formula  symmetry  system  theory  min. optical phonon freq. at Γ (imag. as negative) [1/cm]
Y$_{5}$Co$_{4}$Cu  P4/mmm  using the Sc$_{5}$Co$_{4}$Cu cell parameters  PET-OMat-S (machine-learned potential)  53.96